r2SCAN meta-GGA gives the asymmetric 43.1° grain boundary (3 -15 5)/(13 -9 3) (Σ37) in fluorite CoSi2 a largest interstitial void radius (void center to nearest nucleus) of 2.36 angstrom.
r2SCAN meta-GGA predicts that the WC-type WC (30-32) twin boundary has a largest interstitial void radius, measured to the nearest nucleus of 1.96 angstrom.
r2SCAN meta-GGA predicts that the Σ3 (11 11 -1)/(115)[1-10] asymmetric tilt grain boundary in fcc Cu (remark: may depend on the cell's size) has a largest interstitial void radius, measured to the nearest nucleus of 1.92 angstrom.
r2SCAN meta-GGA predicts that the Σ59 (7-13)[11-2] symmetric tilt grain boundary in rock-salt MgO has a largest interstitial void radius, measured to the nearest nucleus of 2.92 angstrom.